Simulation summary

With LC-ωPBE-D3(BJ)/SMD//B3LYP-D4, we obtain for aqueous-phase Ge–Cl hydrolysis of Ge(OH)$_3$-Cl by H2O (+3 explicit H2O, pure H2O, associative) (remark: this method missed its lab check; in ωB97M-V/SMD it lies below a neighboring minimum, so is no barrier from that side) a Gibbs energy of the second transition state relative to the separated reactants (H transfer, 25 °C) of 19.1 kJ/mol.

Calculations on the reaction HfCl4 → HfCl3* + Cl* at a full inhibitor layer of ethanol (bound by EtOH → C2H5O* + ½ H2; 6.7 per nm²), less one molecule per cell, on clean (110) surface of tungsten (cell footprint 1.48 nm²) with optB88-vdW//r²SCAN+rVV10 (remark: not checked against measurements; the inhibitors move aside, over an unknown barrier; the reference layer relaxed to a lower form) yield a reaction energy (from the separated reactants to the adsorbed products) of -1.16 eV.

Calculations on the reaction RuO2(OH)(μ-O)* + H2 → RuHO2(μ-O)* + H2O on methylated amorphous SiO2 (a model of SiOCH), with 2.8 Si-CH3 and 1.4 OH per nm², carrying the product of C-H* + RuO4 → C-(RuO4·H)* (cell footprint 1.45 nm²) with rev-vdW-DF2//r²SCAN+rVV10 (remark: not checked against measurements; one patch of a glass that a learned potential made; the gaseous product is hardly bound there; the slab may have a lower form) yield a reaction energy (from the separated reactants to the adsorbed products) of 0.30 eV.

Calculations on the reaction H(surface) + HI(g) → I(surface) + H2(g) on H-passivated Ge(111) (one H per top Ge atom) in which 2.4 H/nm² have been swapped for I (simulation cell with a 1.25 nm² cross-section parallel to the surface) with rev-vdW-DF2//r²SCAN+rVV10 (remark: r2SCAN+rVV10 missed its lab check on metals) yield a mean reaction energy (from zero up to this coverage) of -1.08 eV and a mean reaction energy (from 0.8 per nm² up to this coverage) of -1.07 eV.

Calculations on Ce-doped SnO$_2$ (P42/mnm, 6.25% of Sn sites substituted, 1.7×10²¹ cm⁻³) (neutral dopants in a periodic supercell, undoped r2SCAN lattice parameters, without SOC) with r2SCAN (remark: not checked against measurements) yield a shift of the valence band edge on doping (aligned at the host's cores) of -0.016 eV, a spectral weight kept by the valence band edge of 98 %, a share of the valence band edge on Ce of 0.0 %, a shift of the conduction band edge on doping (aligned at the host's cores) of 0.371 eV, a spectral weight kept by the conduction band edge of 85 % and a share of the conduction band edge on Ce of 0.6 %.

With r²SCAN+rVV10, we obtain for (2,4-dimethylpentadienyl)(ethylcyclopentadienyl)ruthenium adsorbed on Si(100)-(2×1), with one OH and one H on each dimer, and every OH on the same side of the row (0.85 intact molecules per nm²) a shortest bond from adsorbate Ru to surface H of 2.37 Å and a largest change in Ru-C bond length on adsorption of 0.030 Å.

Calculations on a substrate-free Hf$_{0.5}$Zr$_{0.5}$O$_2$ film 8 cation layers thick, cut parallel to the (101) plane of the tetragonal P42/nmc crystal (indexed on a 3.6 × 3.6 × 5.2 Å cell, Hf and Zr in alternate planes, in-plane lattice relaxed, with areas as cut, bare) with LDA on r²SCAN+rVV10 geometries (remark: not checked against measurements) yield a surface energy (mean of both faces) of 1.24 J/m², an energy relative to the bulk monoclinic (P21/c) phase of 303.4 meV per cation, an energy of the crystal that it was cut from relative to the bulk monoclinic (P21/c) phase of 84.7 meV per cation and a magnitude of the difference between its faces' vacuum levels of 0.23 eV.

With r²SCAN + transition-state theory with a kT/h prefactor, we obtain for an O vacancy near the interface between monoclinic HfO$_2$(001) and amorphous SiO$_2$, HfO$_2$ on top (1.5 Å into the monoclinic HfO2 from interface 1, total charge +1, reaction: H in the O vacancy → the vacancy + H on a nearby anion) (remark: one path at one site in one model; not checked against measurements) a log10 of the zero-point-corrected forward rate per second (at 125 °C) of -17.3, a log10 of the zero-point-corrected forward rate per second (at 400 °C) of -4.7, a log10 of the zero-point-corrected reverse rate per second (at 125 °C) of 9.3 and a log10 of the zero-point-corrected reverse rate per second (at 400 °C) of 11.0.

With B2GP-PLYP-D3(BJ)//ωB97X-D3(BJ), we obtain for the gas-phase ion-pair formation e⁻ + SiH3(CF3) → SiH2(CF3)⁺ (rearranged) + H⁻ + e⁻ (remark: not checked against measurements) a thermochemical threshold energy at 0 K of 10.00 eV.

Calculations on CH$_2$CHCH dissociation into CHCHCH and H on IrAl(110) with non-spin-polarized r²SCAN+rVV10//rev-vdW-DF2 in VASP (remark: the same calculation in rev-vdW-DF2 missed its lab check; these minima needn't be the lowest) yield a forward barrier from the local minimum just before the transition state of 0.293 eV and a reverse barrier from the local minimum just after the transition state of 0.363 eV.

With r2SCAN, we obtain for sigma-5 (210)[001] symmetric tilt grain boundary in fcc Ir with Cl impurity (solute at the Ir site with the most free volume, 1 atom per 0.83 nm²) (remark: this method missed its lab check) a segregation energy from a substitutional site in bulk Ir (negative if bound) of -2.00 eV.

With B2GP-PLYP-D3(BJ)//ωB97X-D3(BJ), we obtain for the gas-phase DI channel e⁻ + GaCl$_2$ → 2e⁻ + GaCl⁺ + Cl (remark: not checked against measurements) a thermochemical threshold energy at 0 K of 11.85 eV.